Computed values

## As2Te2Se (R-3m)
HSE06 results
computed band gap: 0.76 eV
measured: As2Te2Se (amorphous): optical gap 0.83 eV (298 K, glass; edge at 15% transmission, 0.178 cm thick (absorption about 8 cm-1), optical transmission)

## BiCu6Ca6P5 (P-62m)
r2SCANh results
formation energy: -0.93 eV per atom

## Cs2NaYBr6 (R-3m), (02-21) surface
r2SCAN results
surface energy: 0.17 J/m²

## Cu2BaTe2 (I4/mmm), (001) face
r2SCAN results
surface energy: 0.46 J/m²

## Ni3Th3Sb4 (R3m)
r2SCAN results
density: 8.52 g/cm³
energy above competing phases: 287 meV/atom
cohesive energy: 4.89 eV/atom

## Ga3In2La3O12 (Ia-3d)
HSE06 results
computed band gap: 4.55 eV

## Sn4Au4Th3 (I-42m)
r2SCAN results
bulk modulus: 73 GPa

## AgZn6Al17O32 (P-42m), neutral O vacancy
r2SCAN results
change of the net moment by a vacancy: 0.00 μB

## GaCl2F (Immm)
r2SCAN results
volume: 20.1 Å³ per atom

## LiAs5O12 (Pm)
r2SCAN+rVV10 results
bulk modulus: 83 GPa

## Ir2La2O (Fd-3m)
r2SCAN results
volume: 18.8 Å³ per atom

## HfSc8B12N2F (R3m)
PBEsol results
formation energy: -1.25 eV per atom

## Fe4Ni5S4 (I4/m)
r2SCAN results
mean surface energy of the equilibrium shape: 0.68 J/m²
share of the equilibrium shape on its main form of face: 56 %
flatness of the equilibrium shape: 1
elongation of the equilibrium shape: 1.6
formation energy of a 5 nm particle: -0.174 eV per atom

## Ga7Cs3Ge6As4 (F-43m)
r2SCAN+rVV10 results
volume: 24.1 Å³ per atom

## Mg4KP3 (Cmcm)
r2SCAN results
magnetic moment: 0.00 μB per atom

## ZnCaAsF (P4/nmm)
HSE06 results
computed least direct gap: 1.94 eV
computed band gap with spin-orbit coupling: 1.85 eV

## Ba2La2Sb3 (I213)
r2SCAN+rVV10 results
formation energy: -1.33 eV per atom

## ThAl2SrO6 (P4/mmm)
r2SCAN results
shear modulus: 139 GPa
Young's modulus: 342 GPa

## AgScInO4H (P21/m)
r2SCAN results
formation energy: -1.99 eV per atom

## AlGaS3 (Cc), (10-1) face
r2SCAN+rVV10 results
surface energy: 0.70 J/m²

## AlCoO3 (R-3)
r2SCAN+U results
density: 5.21 g/cm³
energy above competing phases: 48 meV/atom

## Ru2Ge3 (P-4c2)
HSE06 results
computed least direct gap: 0.78 eV
computed band gap with spin-orbit coupling: 0.78 eV
measured: band gap 0.34 eV (high-temperature, thermal gap), band gap 0.34 eV (tetragonal (high-temperature), high-temperature phase, from resistivity, resistivity vs temperature)

## CuNi2B2 (P-3m1)
r2SCAN results
density: 7.17 g/cm³
energy above competing phases: 176 meV/atom
cohesive energy: 5.14 eV/atom
states at Fermi level: 0.44 per eV per atom

## BeZn3Hg4Se8 (P2221)
r2SCAN+rVV10 results
computed band gap: 0.68 eV

## TeSe2 (C2)
the study of doping limits (r2SCAN+rVV10, against HSE06's band edges) results
p-type doping limit above the valence-band top: -0.32 eV

## Hg2Cd5Zn2Te3Se6 (C2)
r2SCAN+rVV10 results
shear modulus: 16 GPa
Young's modulus: 44 GPa

## thallium(I) borohydride (TlBH4) (F-43m)
r2SCAN+rVV10 results
bulk modulus: 20 GPa

## WTi20Sc6C26 (R-3m)
r2SCAN results
bulk modulus: 232 GPa

## Hf12GaC9Bi6 (P-31m)
r2SCAN results
volume: 18.5 Å³ per atom

## Ta4Bi10AgLaO28 (P1), (110) face
r2SCAN results
remark: perhaps lowered by a distortion
surface energy: 0.68 J/m²

## Sr3NTe (Pm-3m), (210) face
r2SCAN results
work function: 2.76 eV

## Ca2Rb3Br7 (I4/mmm)
r2SCAN+rVV10 results
formation energy: -2.15 eV per atom